First-principles data

Task: estimate the GGA-PBEsol result for Eu4Pt (space group P2/m).
Answer: d_avg (Eu site to first-shell neighbours) 2.838 Å